Formula  Space group  Method  Volume per atom [Å3/atom]
C15H18Cl2S2  C2/c  r2SCAN+rVV10  9.9